## α-quartz GeO2, substitutional silicon impurity at the germanium site paired with a substitutional fluorine impurity at the oxygen site, charge +1, C1 symmetry, local vibrational mode: the 5th highest of 9, in a phonon gap
r2SCAN results
fraction of the mode's kinetic energy localized on the defect's Si atom: 0.32
kinetic energy distribution (KED) fraction for the more strongly contributing of 2 O atoms located 1.62 Å from the defect Si: 0.24
kinetic energy distribution (KED) fraction for the more weakly contributing of 2 O atoms located 1.62 Å from the defect Si: 0.19
modal KE fraction (nearby Ge, higher value of 2): 0.09
fraction of the mode's kinetic energy on a nearby Ge atom (smaller contribution of 2 such atoms): 0.06
angle between the c axis and the displacement of the defect Si atom: 58 °

## CH2CHCH(CH2)O(ads) on Ir(100)
optB88-vdW//rev-vdW-DF2 results
remark: the same calculation in rev-vdW-DF2 missed its lab check
energy of formation from CH4(g), H2O(g) and H2(g): 2.60 eV

## the reaction AlH3Cl* → AlH3* + Cl* on Al/Cu-terminated η2-CuAl(001) (axes b < c < a)
optB88-vdW//rev-vdW-DF2 results
remark: this method puts whole depositions too far uphill
reaction energy at infinite separation of the adsorbed species: 0.12 eV

## a-InGaZnO4 model prepared by cooling at 3 K/ps, O atom (neighbours Ga at 1.86 Å (which has 4 O), Ga at 1.87 Å (5 O), In at 2.17 Å (6 O); 2.9 Å from the defect) at an O vacancy holding one H (charge +1; as H on metal; the missing O was bonded to 1 In, 1 Ga and 1 Zn; nearest metals Zn at 1.8 Å, In at 2.0 Å, Ga at 2.5 Å, Ga at 3.3 Å and In at 3.7 Å)
LAK on r2SCAN geometries results
remark: such values missed their lab check; a learned potential made the glass; the sign means little, as η is near 1
nuclear quadrupole coupling constant C_Q of ¹⁷O: -3.92 MHz
electric-field-gradient (EFG) asymmetry η: 0.92

## a shorted capacitor of wurtzite Al0.67Sc0.33N (0001) between Mo(110) electrodes, 8 cation planes thick, ordered alloy with zigzag chains of the rarer cation, at +1% biaxial strain, bcc Mo strained to fit the film, abrupt single-domain model, at the interface that the polarization points away from
r2SCAN+rVV10 results
remark: not checked against measurements
areal number density of film Sc to electrode Mo contacts: 14.2 per nm²
d_min(Sc_film–Mo_electrode): 2.71 angstrom
mean contact distance between the film's scandium and the electrode's molybdenum atoms: 3.22 angstrom

## BN in the cubic F-43m structure with 6.25% of the N atoms replaced by Si (5.3×10²¹ cm⁻³), neutral dopants in a periodic supercell, lattice constants fixed at the undoped r2SCAN values, -43m site symmetry, without SOC
LAK on r2SCAN geometries results
remark: not checked against measurements; another form is close in energy, and other methods may prefer it; its carriers are neither clearly free nor bound; the valence band edge is ill-defined
computed centroid of the majority-spin Si p-derived in-gap level, measured from the valence band maximum: 1.19 eV
computed bottom of the Si p in-gap level in the majority-spin channel, referenced to the valence band maximum: 0.91 eV
computed top of the majority-spin Si p level in the gap above the valence band edge: 1.51 eV
electron occupancy of the spin-up (majority) Si p level in the gap: 100 %
majority-spin Si p gap-level weight on Si: 28 %

## N_O in amorphous Ga-Zn oxide (Ga:Zn = 1:2)
DD-PBE0 results
remark: a learned potential made the glass; not checked against measurements, and a related check on crystals missed; a single hole may be bound too weakly
standard deviation of the effective electron-electron correlation energy U across sites: 0.57 eV

## 4-layer GaS stack with AbbA BaaB AbbA BaaB stacking, registry given bottom first, anions in caps
rev-vdW-DF2 results
remark: not checked against measurements
E_VBM − E_vac (top side): -5.935 eV
CBM vs. vacuum (top surface): -4.170 eV

## As_Al defect near the Al2O3/In0.5Ga0.5As(001) interface with cation termination, 2.1 Å into the amorphous Al2O3 from interface 1, the upper cation-terminated (001) face of In0.5Ga0.5As against Al2O3, at a site bonded to 6 O
r2SCAN results
remark: one site in one model; shallow levels aren't counted; includes a wider rearrangement of the stack
stable charge state across the In0.5Ga0.5As band gap: 0.00 e

## zero-bias MIM junction of FE Hf0.5Zr0.5O2(111) (Pca2_1) with Ru(0001) on both sides, 6 cation planes thick, ordered alloy, hcp Ru strained to fit the film, abrupt single-domain model, polarization counted from cubic fluorite, with Hf in place of all the outermost cations at its top interface
PBEsol on r2SCAN+rVV10 geometries results
remark: not checked against measurements
change in mean electron barrier of both interfaces on polarization reversal (Pup − P_down): -0.02 eV
energy difference between polarization states (up minus down): -0.01 J/m²

## zinc-blende Si0.5Ge0.5 in #216, oxygen in an interstitial position paired with a substitutional phosphorus impurity at the germanium site, ordered alloy, charge state +1, Cs symmetry
HSE06 at r2SCAN's lattice results
length of the O–Si bond at the defect center in a supercell of 64 lattice sites with single-k-point sampling: 1.595 angstrom
average distance between the defect P and its 4 neighbouring Si atoms in a supercell of 64 lattice sites sampled at a single k-point: 2.336 angstrom

## substitutionally In-doped Zn2SnO4 (P4122) (12.5% of Zn sites, 3.1×10²¹ cm⁻³), dopants: neutral and periodic, site neighbors: 4 O, lattice: undoped r2SCAN, site symmetry: 2, SOC: off
TASK on r2SCAN geometries results
remark: not checked against measurements; another form is close in energy, and other methods may prefer it
dopant-induced VB edge shift (host-core reference): -0.104 eV
VBM spectral weight: 98 %
In share of the VB edge: 0.4 %
change in CBM energy due to doping, with the host atom cores as reference: -0.487 eV
retained spectral weight at the conduction band minimum (CBM): 97 %
indium character of the conduction band edge: 13 %

## zinc-blende CdS, substitutional palladium impurity at the cadmium site
DD-RSH-CAM results
dNN(Pd–S) at q = +2: 2.22 angstrom
Δr(Pd) from the lattice site, q = +2: 1.25 angstrom
dNN(Pd–S) at q = +1: 2.40 angstrom
Δr(Pd) from the lattice site, q = +1: 0.02 angstrom
dNN(Pd–S) at q = 0: 2.45 angstrom
Δr(Pd) from the lattice site, q = 0: 0.17 angstrom

## amorphous In-Ga mixed oxide with a molar In-to-Ga ratio of 1:1, Ga atom (bonded to 6 O at 1.93 to 2.34 Å), pristine, quenched model 6
r2SCAN with semicore states results
remark: such values missed their lab check; a learned potential made the glass
⁷¹Ga quadrupole coupling constant (C_Q): 19.0 MHz

## AlN, substitutional rhenium impurity at the aluminum site, spin magnetic moments of 5 and 4 μB in charge states -1 and -2, respectively, metastable in charge state -2
r2SCAN results
mass-weighted structural difference ΔQ = (Σ mi ΔR_i²)^½ between charge states -1 and -2: 3.75 amu^½ Å
largest atom displacement on changing charge state, -1/-2: 0.24 angstrom

## the reaction Si(CH3)3(OC(CH3)(CHC(CH3)(O)))* → Si(CH3)2(OC(CH3)(CHC(CH3)(O)))* + CH3* on Pt(111)
r2SCAN+rVV10//rev-vdW-DF2 results
remark: the same calculation in rev-vdW-DF2 missed its lab check
energy barrier for the surface reaction from the adsorbed initial state: 1.02 eV
apparent activation barrier, referenced to the gas-phase reactant: -1.30 eV

## diamond cubic Si in Fd-3m, B on Si's site next to Se on Si's site, charge 0, spin 1/2, about Cs symmetry
HSE06 results
remark: probably depends on the cell's size
total spin-up minus spin-down population of the B atoms: 0.09 electrons
total spin-up minus spin-down population of the Se atoms: 0.02 electrons
total spin-up minus spin-down population of the Si atoms: 0.89 electrons

## reaction CH3OH* → CH3* + OH* on Ru(0001) precovered with 3.1 Me-amd per nm², 1.59 nm² cell, Me-amd: N,N'-dimethylacetamidinate
r2SCAN+rVV10//rev-vdW-DF2 results
remark: the same calculation in rev-vdW-DF2 missed its lab check on clean surfaces' barriers; the barrier may be too low, as DFT didn't follow the whole path
energy barrier for the surface reaction from the adsorbed initial state: 1.43 eV
reverse Ea relative to isolated adsorbed products: 2.49 eV
apparent activation barrier, referenced to the gas-phase reactant: 1.08 eV

## Ag interstitial near the amorphous HfO2/amorphous InGaZn4O7 interface, 3.7 Å into amorphous InGaZn4O7 from interface 2, bonded to 4 O at charge +5 and to 3 O + 3 Zn at charge +1
HSE06 results
remark: one site in one model; a metastable level; the glass itself may hold the carrier; includes a wider rearrangement of the stack; involves a charge at which the stack's own anions bond to each other; the defect moves or rebonds away from this site; its depth differs with its charge; includes rebonding
vertical CTL (+4 → +3) referenced to the VBM of a-InGaZn4O7: 1.88 eV
ionic relaxation energy in charge state +3 after a vertical transition from charge state +4: 1.07 eV
mass-weighted atomic displacement on charge capture or emission, ΔQ (+4/+3): 4.6 amu^½ Å

## Mo(110) with no preadsorbed species, band of the antisymmetric deformation of CH3 bonded to C (4 modes per cell) at the reacting site after the step AlMe2(OiPr) → AlMe(OiPr)* + Me*, 1.1 nm² surface cell
r2SCAN+rVV10 results
remark: such values missed their lab check in r2SCAN+rVV10; the product may have lower forms
ν̃_harm of the band's lowest-wavenumber component: 1457 cm⁻¹
harmonic vibrational frequency of the band's highest mode: 1484 cm⁻¹

## InF3(01-12), ligand transfer F* + SiCl4 → Cl* + SiFCl3, which hands Cl to a top In atom (originally bonded to 6 F; already with 2 Cl in place of as many F), 1.17 nm² cell
ωB97M-V//r2SCAN+rVV10 results
remark: r2SCAN+rVV10 missed its lab check on barriers; a higher saddle may lie on the way; other bonds change too; the saddle covers only a later part of the step; the saddle covers only part of the step
reverse activation barrier relative to the adsorbed products: 1.89 eV

## SiH3SiH2SiH2 adsorbed on Si-terminated Mo3Si(110) precovered with 3.7 PF3 per nm², 1.35 nm² cell
optB88-vdW//rev-vdW-DF2 results
remark: the same calculation in rev-vdW-DF2 missed its lab check on clean surfaces; an adsorbate has partly split
change in adsorption energy relative to the clean surface (positive = weaker binding): 0.61 eV

## ordered Ga0.875Al0.125As in #216, gold in an interstitial position, ordered alloy, at the chemical-potential limit that minimizes the defect formation energy, μ_Au = 0 eV referenced to the element
r2SCAN with HSE06 band edges results
remark: a lower state may be missing; not checked against measurements
formation energy (charge +1, Fermi level at VBM): 1.74 eV
formation energy (charge 0, Fermi level at VBM): 3.07 eV
formation energy (charge -1, Fermi level at VBM): 4.14 eV
defect formation enthalpy with the Fermi energy at midgap: 2.48 eV

## peracetic-acid-mediated oxidation of the Si-Si bond of SiF3-Si(SiH3)2GeH3 (cluster model for SiGe) in water, stepwise oxidation mechanism, 3 additional explicit waters, etchant concentration 1 mol/L
ωB97M-V/SMD//B3LYP-D4 results
remark: this method missed its lab check
gas-phase electronic energy component of the Gibbs free energy of activation at 25 °C: 26.2 kJ mol⁻¹
solvation part of ΔG_act (continuum model, T = 25 °C): -44.5 kJ mol⁻¹
ZPE part of the Gibbs barrier (25 °C): 2.3 kJ mol⁻¹
thermal contribution to the activation enthalpy (excluding zero-point energy) at 25 °C: -0.3 kJ mol⁻¹
−TΔS contribution to ΔG‡ at 25 °C: 59.1 kJ mol⁻¹

## amorphous In-Zn mixed oxide with a molar In-to-Zn ratio of 5:1, O atom (of a hydroxyl; neighbours In at 2.26 Å (which has 6 O), In at 2.38 Å (6 O), In at 2.46 Å (6 O); H at 0.970 Å; 0.97 Å from the defect) at interstitial H (charge -1; as a hydroxyl; nearest metals In at 2.5 Å, In at 2.5 Å, In at 2.6 Å, In at 2.9 Å and In at 2.9 Å)
HSE06 ΔSCF on r2SCAN geometries results
remark: a learned potential made the glass; the structure isn't a minimum in HSE06; it may ionize in a larger cell; metals trap two of the electrons, and in HSE06 such forms are almost never as stable as charge +1; includes a lasting rearrangement of the glass; without the cell's charged background, about 0.2 eV higher per unit of positive charge
O 1s XPS binding energy shift vs. the mean over O atoms in the defect-free film: 1.28 eV

## F-43m phase of AlAs with C-for-As substitution at 6.25% of the As positions (doping level 1.4×10²¹ cm⁻³), periodic charge-neutral doping, pristine r2SCAN lattice constants, SOC not included
r2SCAN results
remark: not checked against measurements
dopant-induced VB edge shift (host-core reference): 0.118 eV
VBM spectral weight: 96 %
C share of the VB edge: 3.0 %
change in CBM energy due to doping, with the host atom cores as reference: 0.022 eV
retained spectral weight at the conduction band minimum (CBM): 90 %
carbon character of the conduction band edge: 2.5 %

## molybdenum at the coincidence-lattice interface of iridium (111) with the aluminum-terminated (0001) face of α-phase Al2O3, solute coverage 1 atom per 0.77 nm², 3:1 coincidence cell, 30° rotation, Al2O3 strained -1.1% and -1.1%
r2SCAN results
remark: not checked against measurements; an idealized interface, with no sites tried inside the Al2O3; the cell's two interfaces act on each other across the thin layer
E_seg,min (from a bulk Ir substitutional site, negative if bound): -0.37 eV

## monoclinic HfO2 in #14, substitutional tantalum impurity at the hafnium site paired with a substitutional sulfur impurity at the oxygen site, charge 0, spin 1/2, on the O site with 3 Hf at a mean 2.08 Å, about C1 symmetry, nucleus: Hf with 7 O at 2.04 to 2.24 Å, 3.35 Å from the atom with the most spin
r2SCAN on HSE06 geometries results
net unpaired spin inside the atomic Voronoi polyhedron: 0.014 electrons

## the reaction SiH2Br2* → SiHBr2* + H* on Sc/Si-terminated ScSi(010) (axes c < a < b)
harmonic transition-state theory on optB88-vdW//rev-vdW-DF2 results
remark: the same calculation in rev-vdW-DF2 missed its lab check on barriers; an adsorbate has partly split; it probably has a faster way to split; further bonds break past the saddle
log10 k_fwd (s⁻¹) at 200 °C: 6.3
log10 k_fwd (s⁻¹) at 300 °C: 7.5
log10 k_fwd (s⁻¹) at 400 °C: 8.4
log10 kb (s⁻¹ per site, unit coverages) at 300 °C: 13.1

## ZnO(10-10)-supported Rh_4 (clean surface, wurtzite phase), lowest-energy structure found, unreacted with the surface
r2SCAN+rVV10 results
remark: this method missed its lab check; the intact adatom is only metastable; its magnetic state differs between methods
binding energy per atom relative to isolated adatoms (positive = bound): 1.27 eV
detachment energy of one atom to an isolated adatom: 1.58 eV

## amorphous In-Ga-Zn oxide (In:Ga:Zn = 1:1:4), O atom (bonded to 1 In and 3 Zn; 2.84 Å from the defect) at an O vacancy with one H 4.2 Å away (charge -1; as H on metal; the missing O was bonded to 1 In and 3 Zn; the metals nearest to the vacant site are Ga at 1.5 Å, In at 1.8 Å, Zn at 2.5 Å, Zn at 2.6 Å and Zn at 3.3 Å)
r2SCAN results
remark: such values missed their lab check; a learned potential made the glass; metals trap two of the electrons, and in HSE06 such forms are almost never as stable as charge +1
nuclear quadrupole coupling constant C_Q of ¹⁷O: -1.71 MHz
electric-field-gradient (EFG) asymmetry η: 0.80

## reaction Rh(MeCp)* → Rh* + (MeCp)* on Rh(100)
harmonic transition-state theory on RPBE//rev-vdW-DF2 results
remark: a ligand is bound by another atom than usual; an adsorbate's ring lies on the surface, and has nearly left its metal
log10 k_fwd (s⁻¹) at 200 °C: 11.1
log10 k_fwd (s⁻¹) at 300 °C: 11.4
log10 k_fwd (s⁻¹) at 400 °C: 11.6